DFT results

r2SCAN ΔSCF on r2SCAN+rVV10 geometries predicts that a C atom (bonded to H, 2 C and Ru; one of 5 alike) of intact adsorbed Ru(EtCp)2 on clean, dimerized Si0.5Ge0.5(100) with p(2x2) dimer buckling (coverage 0.82 × 10¹⁴ cm⁻²) (remark: not checked against measurements; one random arrangement of the alloy; partly dissociated, with a bond stretched by over 18%) has a core-level C 1s binding-energy shift (relative to C bonded to H, 2 C and Ru in gaseous Ru(EtCp)2, a mean over 5 such atoms) of 0.07 eV, an initial-state part of the C 1s shift (relative to C bonded to H, 2 C and Ru in gaseous Ru(EtCp)2, a mean over 5 such atoms) of 1.78 eV and a final-state (screening) part of the C 1s shift (relative to C bonded to H, 2 C and Ru in gaseous Ru(EtCp)2, a mean over 5 such atoms) of -1.71 eV.
LAK on r2SCAN geometries predicts that an O vacancy holding one H (charge 0; as H on metal; the missing O was bonded to 3 Ga; nearest metals Ga at 1.7 Å, Ga at 2.0 Å, Ga at 2.0 Å, Zn at 3.5 Å and Ga at 3.5 Å) in non-crystalline Ga-Zn oxide of metal composition Ga:Zn = 2:1 (remark: not checked against measurements; a learned potential made the glass; this form is never the stable one in HSE06) has a standard deviation of the whole ESR pattern from In, Ga and H hyperfine splittings of 97.0 mT, a standard deviation of the whole ESR pattern from In, Ga and H hyperfine splittings (without the nucleus that adds most) of 28.7 mT and a participation ratio of the spin (as a share of a cell of about 170 atoms) of 0.043.
PBEsol predicts that a single copper adatom on copper (100) with zirconium on a quarter of the top-layer lattice sites (remark: not checked against measurements; the adatom is metastable, as it's lower once it enters or rearranges the surface; the adatom is partly embedded, or the surface buckles under it; the added element's arrangement is assumed) has a barrier for exchange with a surface atom of 0.285 eV.
r2SCAN-D4//rev-vdW-DF2 predicts that solid Ti(C8H14NO2)2(NEt2)2 (C8H14NO2 has SMILES COCCN=C(C)C=C(C)[O-]) (hypothetical molecular crystal isostructural with its zirconium counterpart, space group P21/c, 4 formula units per primitive cell) (remark: the same calculation in rev-vdW-DF2 missed its lab check on differences between like compounds) has a static sublimation energy (no vibrations) of 133.7 kJ/mol, a sublimation enthalpy at 298 K (estimated as the static energy minus 2RT) of 128.8 kJ/mol and a D4 dispersion part of the static sublimation energy of 97.7 kJ/mol.
r2SCAN predicts that an O atom (bonded to 2 In and 1 Ga; 3.44 Å from the defect) at an O vacancy (charge +2; the missing O was bonded to 1 In, 1 Ga and 1 Zn; nearest metals Ga at 2.2 Å, In at 2.5 Å, Zn at 2.6 Å, In at 3.1 Å and Ga at 3.5 Å) in a-In–Ga–Zn–O with cation ratio In:Ga:Zn = 3:2:1 (remark: not checked against measurements; a learned potential made the glass; without the cell's charged background, about 0.2 eV higher per unit of positive charge; with the core hole its sign may differ) has an initial-state O 1s binding-energy shift (relative to its element's mean in the defect-free film) of 0.53 eV and an initial-state O 1s binding-energy shift (relative to the same atom without the defect) of 0.18 eV.
PBEsol ΔSCF on r2SCAN+rVV10 geometries predicts that a surface Hf atom (bonded to 6 O, and to N of the adsorbate; 1.8 Å below the adsorbate-free surface's top heavy atom; one of 2 alike) beside the adsorbed product of the step O-H* + Ga(NMe2)3 → O-Ga(NMe2)2* + HNMe2 on hydroxylated monoclinic HfO2(-111), with 2.3 terminal OH and 2.3 bridging OH per nm² (coverage 0.76 per nm²) (remark: its lab check passed, but had no case like this; the product may have lower forms; less sure for a transition metal in a compound) has a core-level Hf 4f7/2 binding-energy shift (relative to the substrate's own line) of 0.08 eV.
r2SCAN+rVV10 predicts that monoclinic (P21/c) Hf0.5Zr0.5O2 with Tb on 18.8% of the cation sites and compensating vacancies on 4.69% of the O sites (stress-free, one quasi-random Hf13Zr13Tb6O61 cell) has a density of 7.881 g/cm³ and an effective polar phonon frequency of 333 cm-1.
r2SCAN molecular dynamics predicts that one impact of a neutral 25 eV Ar atom on low-cristobalite SiO2(101) carrying 4.9 Si-H per square nanometre (target at 0 K, bombarded at normal incidence, line of incidence 0.66 Å from H (0.8 Å above the surface) and 1.16 Å from Si (0.5 Å deep), depth zero at the highest host atom, negative on the vacuum side) (remark: the total energy wasn't well conserved; one trajectory, not a mean) has a kinetic energy of the slab (at 1.2 fs) of 0.00 eV, a kinetic energy of the slab (at 7.1 fs) of 0.00 eV, a kinetic energy of the slab (at 13 fs) of 0.04 eV, a kinetic energy of the slab (at 19 fs) of 0.50 eV, a kinetic energy of the slab (at 26.1 fs) of 2.93 eV and a kinetic energy of the slab (at 33.5 fs) of 3.54 eV.
r2SCAN gives the N_C–Ge_C complex in C (space group Fd-3m) (charge -1, Cs symmetry, atom: the defect's N, with 2 C and 1 Ge as neighbours) an on-site force constant (stiffest axis, with all other atoms held) of 68.2 eV/Å², an on-site force constant (middle axis, with all other atoms held) of 61.3 eV/Å² and an on-site force constant (softest axis, with all other atoms held) of 18.2 eV/Å².
r2SCAN-D4/SMD//B3LYP-D4 predicts that the aqueous Ge(OH)2F-OSiH3 + H3PO4 reaction (Ge–O cleavage, SiGe oxide cluster model) (explicit solvation by 3 further H2O, 1 mol dm⁻³ etchant, by an associative mechanism) (remark: this method missed its lab check) has a Gibbs energy of the first intermediate relative to the separated reactants (adduct, 25 °C) of -21.0 kJ/mol.
HSE06 gives substitutional nitrogen (N_O) near the interface in an amorphous Al2O3-on-InGaZnO4 stack, both layers amorphous (site in the amorphous Al2O3 film, 1.4 Å off interface 2, CN = 3 (Al)) (remark: one site in one model; this method missed its lab check) an effective correlation energy U (charge 0) of 1.35 eV.
r2SCAN predicts that one additional F atom incorporated in an amorphous Ti42C17N41 matrix (in one cell, at the most stable site, with nearby atoms Ti 1.96, Ti 2.03, N 2.52 Å away) (remark: a learned potential made the glass) has a Bader charge of F of -0.75 e, a rough partial volume of F of 1.3 Å³ and a largest displacement of a host atom (one of N) of 0.81 Å.
r2SCAN on HSE06 geometries gives the Va_N–Be_Al complex in wurtzite AlN (space group P63mc) (charge -1, spin 1/2, about Cs symmetry, nucleus: Al with 4 N at 1.86 to 1.91 Å, 5.86 Å from the atom with the most spin, mean of 2 alike) a net spin on the atom (in its Voronoi cell) of 0.009 electrons.
B3LYP-D4/C-PCM with no outer waters gives aqueous [Co(C2H8N2)(OH)(H2O)3]²⁺ (octahedral, singlet, ligand bound by 2 amine N; ligand, in any protonation state: ethylenediamine) a highest harmonic wavenumber of 3800 cm-1.
r2SCAN predicts that an N vacancy near the interface of SiO2 on Si3N4 (model 2) (site in the amorphous Si3N4 film, 1.2 Å off interface 2, CN = 3 (Si)) (remark: one site in one model; the defect moves or rebonds away from this site; the same calculation in HSE06 missed its lab check) has a transition level above valence band of amorphous Si3N4 (+1/-1) of 1.49 eV.
TASK on r2SCAN geometries predicts that P63mc InN containing 2.0×10²¹ cm⁻³ of Se_N substitutional defects (6.25% of N sites) (neutral dopants on a regular lattice, r2SCAN cell of the dopant-free crystal, SOC off) (remark: not checked against measurements) has a number of free electrons per dopant of 1.
r2SCAN gives an O atom (bonded to 1 In, 1 Ga and 1 Zn; 3.12 Å from the defect) at interstitial H (charge -1; as a hydroxyl; nearest metals Zn at 2.5 Å, In at 2.8 Å, In at 3.0 Å, In at 3.1 Å and Zn at 3.2 Å) in a-In–Ga–Zn–O with cation ratio In:Ga:Zn = 2:1:2 (remark: not checked against measurements; a learned potential made the glass; metals trap two of the electrons, and in HSE06 such forms are almost never as stable as charge +1; without the cell's charged background, about 0.2 eV higher per unit of positive charge; with the core hole its sign may differ) an initial-state O 1s binding-energy shift (relative to its element's mean in the defect-free film) of -0.42 eV and an initial-state O 1s binding-energy shift (relative to the same atom without the defect) of 0.12 eV.
ωB97M-V//ωB97X-D3(BJ) predicts that the gas-phase oxidative addition Rh(C2H4)(acac) + CH4 -> RhH(C2H4)(acac)(CH3) (acac = acetylacetonate) (acac: acetylacetonate) (remark: this method missed its lab check on activation energies; the saddle lies below the product) has an activation enthalpy at 298 K (from separated reactants, singlet path) of -7.1 kJ/mol.
r2SCAN predicts that the Li_i–B_Ge complex in diamond-cubic Ge (space group Fd-3m) (at the measured lattice, charge 0, C3v symmetry, local vibrational mode: the 2nd highest of 4, 2-fold degenerate) (remark: may depend on the cell's size and k-points) has an isotope shift of the harmonic wavenumber (¹⁰B in place of ¹¹B at the defect's B) of 22.1 cm-1.
PBEsol on r2SCAN geometries predicts that the point defect Cd_Si in Pd2Si (space group P-62m) (most stable of the symmetry-inequivalent sites, chemical-potential limits from the pure elements or the onset of spontaneous vacancies, other compounds neglected) (remark: not checked against measurements) has a solution energy (Pd-rich, Cd from bulk Cd) of -0.86 eV and a solution energy (Si-rich, Cd from bulk Cd) of 1.43 eV.
PBEsol on r2SCAN geometries predicts that Au on W's site in amorphous W36Si14N50 (mean over sites) (remark: not checked against measurements; a learned potential made the glass; some hops differ from the host atom's; only 2 sites gave a value; sites were chosen for an easy hop of the host's atom) has a binding energy to a neighbouring W vacancy (positive if they attract) of 0.73 eV.
HSE06 on r2SCAN geometries gives an O atom (bonded to 4 In; 3.19 Å from the defect) at interstitial H (charge +1; as a hydroxyl; nearest metals In at 2.3 Å, Ga at 2.4 Å, Ga at 2.7 Å, In at 3.0 Å and In at 3.2 Å) in non-crystalline In-Ga oxide of metal composition In:Ga = 2:1 (remark: such values missed their lab check; a learned potential made the glass) a quadrupole coupling C_Q of ¹⁷O of -3.06 MHz.
PBEsol gives BaZrO3 (perovskite, 8 f.u.) with 1 Ga-for-Zr and 1 Ta-for-Zr substitutions (most favorable arrangement found, cell and ions relaxed, space group P4/m, referred to pseudo-cubic axes a ≤ b ≤ c) (remark: not checked against measurements) a lattice constant a of 4.137 Å, a lattice constant b of 4.137 Å, a lattice constant c of 4.150 Å, a volume per formula unit of 71.03 Å³ and a mean bond angle at the anions that join octahedra of 175.3 degrees.
BEEF-vdW on rescaled rev-vdW-DF2 geometries gives phosphorus diffusion from below toward the Rh(111) surface (1.8 P per nm², outward diffusion, most stable site at 2.15–4.3 Å depth to most stable site on the surface) (remark: not checked against measurements; the saddle leads to a state with a displaced host atom) an overall barrier (without zero-point energy) of 0.75 eV.